We ran GGA-PBE on monoclinic Ti3VO8 [Cm] and found that its average distance between Ti and its 5 nearest neighbours is 1.943 angstrom.